First-principles data

| Compound | System | Theory | Remark | Result |
|---|---|---|---|---|
| short-circuited Pt(001)/BaTiO3(001)/Pt(001) capacitor with a tetragonal P4mm film | film of 17 cation layers with BaO ends, face-centred cubic Pt in-plane strained to the film, abrupt, one domain, complete Sr substitution of the top interface's outermost cations, polarization pointing away from the top interface, planes numbered from the interface that P points away from | r2SCAN+rVV10 | not checked against measurements | average cation charge from Bader analysis in cation layer 7 1.56 e; average cation charge from Bader analysis in cation layer 8 2.28 e; average cation charge from Bader analysis in cation layer 9 1.56 e; average cation charge from Bader analysis in cation layer 10 2.28 e; average cation charge from Bader analysis in cation layer 11 1.56 e; average cation charge from Bader analysis in cation layer 12 2.28 e |
| shorted metal-ferroelectric-metal structure of Pca2_1 Hf0.5Zr0.5O2(001) with W(110) as top and bottom electrodes | 8 cation planes thick, ordered alloy, bcc W strained to fit the film, abrupt single-domain model, polarization counted from cubic fluorite, with Sr in place of all the outermost cations and 1 O removed for each outermost cation at its top interface, polarized toward the top interface, planes counted from the interface that the polarization points away from | r2SCAN+rVV10 | not checked against measurements; the film became distorted at an interface | average cation charge from Bader analysis in cation layer 7 2.61 e; average cation charge from Bader analysis in cation layer 8 1.53 e |
| a shorted capacitor of polar (Pca21) Hf0.5Zr0.5O2 (001) between Nb(110) electrodes | 8 cation planes thick, ordered alloy, bcc Nb strained to fit the film, abrupt single-domain model, polarization counted from cubic fluorite, polarized from bottom to top, with one O moved from the film's outermost layer into the electrode at the bottom interface, one per 79 Å², neutral cell, planes counted from the interface that the polarization points away from | r2SCAN+rVV10 | not checked against measurements | average cation charge from Bader analysis in cation layer 7 2.66 e; average cation charge from Bader analysis in cation layer 8 2.15 e |
| w-Al0.86B0.14N(0001) parallel-plate capacitor (MoSi2(110) plates, shorted, V = 0) | 8 cation planes thick, ordered alloy with zigzag chains of the rarer cation, tetragonal MoSi2 strained to fit the film, abrupt single-domain model, planes counted from the interface that the polarization points away from | r2SCAN+rVV10 | not checked against measurements; an electrode reconstructed | average cation charge from Bader analysis in cation layer 7 2.36 e; average cation charge from Bader analysis in cation layer 8 2.22 e |
| a shorted capacitor of wurtzite Al0.67Sc0.33N (0001) between Ti-ended TiN(111) electrodes | 8 cation planes thick, ordered alloy with zigzag chains of the rarer cation, rock-salt TiN strained to fit the film, abrupt single-domain model, polarized from bottom to top, with one added H atom in the layer of cation plane 3 from the bottom, one per 55 Å², neutral cell, planes counted from the interface that the polarization points away from | r2SCAN+rVV10 | not checked against measurements; the electrode is strained by up to 5.6% | average cation charge from Bader analysis in cation layer 7 2.22 e; average cation charge from Bader analysis in cation layer 8 1.72 e |
| (0001)-oriented wurtzite AlN between shorted (111)-oriented platinum electrodes | 8 cation planes thick, fcc Pt strained to fit the film, abrupt single-domain model, with 1/3 H added for each outermost cation at its top interface, polarized away from the top interface, planes counted from the interface that the polarization points away from | r2SCAN+rVV10 | not checked against measurements; an electrode reconstructed | average cation charge from Bader analysis in cation layer 7 2.40 e; average cation charge from Bader analysis in cation layer 8 2.35 e |
| shorted capacitor of wurtzite Al0.67Sc0.33N (0001) on Mo(110) and under Ru(0001) | 8 cation planes thick, ordered alloy with zigzag chains of the rarer cation, bcc Mo and hcp Ru strained to fit the film, abrupt single-domain model, polarized away from the top interface, planes counted from the interface that the polarization points away from | r2SCAN+rVV10 | not checked against measurements | average cation charge from Bader analysis in cation layer 7 2.22 e; average cation charge from Bader analysis in cation layer 8 2.05 e |
| polar Pca2_1 Hf0.5Zr0.5O2(001) slab between the N faces of two TiN(111) electrodes shorted together | 8 cation planes thick, ordered alloy, rock-salt TiN strained to fit the film, abrupt single-domain model, polarization counted from cubic fluorite, with 1/2 O added for each outermost cation at its top interface, polarized toward the top interface, planes counted from the interface that the polarization points away from | r2SCAN+rVV10 | not checked against measurements; an electrode reconstructed | average cation charge from Bader analysis in cation layer 7 2.67 e; average cation charge from Bader analysis in cation layer 8 2.63 e |
| polar Pca2_1 Hf0.5Zr0.5O2(001) slab between the O faces of two RuO2(100) electrodes shorted together | 8 cation planes thick, ordered alloy, rutile RuO2 strained to fit the film, abrupt single-domain model, polarization counted from cubic fluorite, with 1 O added for each outermost cation at its top interface, polarized away from the top interface, planes counted from the interface that the polarization points away from | r2SCAN+rVV10 | not checked against measurements | average cation charge from Bader analysis in cation layer 7 2.66 e; average cation charge from Bader analysis in cation layer 8 2.63 e |
| shorted metal-ferroelectric-metal structure of Pca2_1 ZrO2(001) with Mo(110) as top and bottom electrodes | 8 cation planes thick, bcc Mo strained to fit the film, abrupt single-domain model, polarization counted from cubic fluorite, polarized from bottom to top, with one O moved from the film's outermost layer into the electrode at the bottom interface, one per 80 Å², neutral cell, planes counted from the interface that the polarization points away from | r2SCAN+rVV10 | not checked against measurements | average cation charge from Bader analysis in cation layer 7 2.67 e; average cation charge from Bader analysis in cation layer 8 2.25 e |
| RuAl/Hf0.5Zr0.5O2/RuAl capacitor (polar Pca2_1 (001) film, (110) electrodes, short-circuited) | 8 cation planes thick, ordered alloy, CsCl-type RuAl strained to fit the film, abrupt single-domain model, polarization counted from cubic fluorite, with 1/2 H added for each outermost cation at its top interface, polarized toward the top interface, planes counted from the interface that the polarization points away from | r2SCAN+rVV10 | not checked against measurements | average cation charge from Bader analysis in cation layer 7 2.67 e; average cation charge from Bader analysis in cation layer 8 2.41 e |
| (0001)-oriented wurtzite AlN between shorted (110)-oriented tungsten electrodes | 8 cation planes thick, bcc W strained to fit the film, abrupt single-domain model, polarized from bottom to top, with one N vacancy in the outermost layer at the bottom interface, one per 42 Å², neutral cell, planes counted from the interface that the polarization points away from | r2SCAN+rVV10 | not checked against measurements | average cation charge from Bader analysis in cation layer 7 2.39 e; average cation charge from Bader analysis in cation layer 8 2.20 e |
| shorted capacitor of wurtzite Al0.67Sc0.33N (0001) on Pt(111) and under Ti(0001) | 8 cation planes thick, ordered alloy with zigzag chains of the rarer cation, fcc Pt and hcp Ti strained to fit the film, single domain, polarized toward the top interface, planes counted from the interface that the polarization points away from | r2SCAN+rVV10 | not checked against measurements; an electrode reconstructed; an interface reacted | average cation charge from Bader analysis in cation layer 7 2.06 e; average cation charge from Bader analysis in cation layer 8 0.02 e |
| a shorted capacitor of wurtzite Al0.67Sc0.33N (0001) on Pt(111) and under Zr-ended ZrN(111) | 8 cation planes thick, ordered alloy with zigzag chains of the rarer cation, fcc Pt and rock-salt ZrN strained to fit the film, abrupt single-domain model, polarized toward the top interface, planes counted from the interface that the polarization points away from | r2SCAN+rVV10 | not checked against measurements | average cation charge from Bader analysis in cation layer 7 2.23 e; average cation charge from Bader analysis in cation layer 8 1.48 e |
| shorted metal-ferroelectric-metal structure of Pca2_1 ZrO2(001) with Ru(0001) as top and bottom electrodes | 8 cation planes thick, hcp Ru strained to fit the film, abrupt single-domain model, polarization counted from cubic fluorite, polarized from bottom to top, with one O moved from the film's outermost layer into the electrode at the bottom interface, one per 80 Å², neutral cell, planes counted from the interface that the polarization points away from | r2SCAN+rVV10 | not checked against measurements; the electrode is strained by up to 5.5% | average cation charge from Bader analysis in cation layer 7 2.68 e; average cation charge from Bader analysis in cation layer 8 2.42 e |